crystal & system & theory & remark & energy of mixing from ZrSnS2Se2 and ZrSnS2Te2 as such sheets [meV/atom] \\
\hline
ZrSnS$_{2}$TeSe & two-dimensional structure & PW91 & doubtful: it includes the strain energy of another functional's geometry & -0.059 \\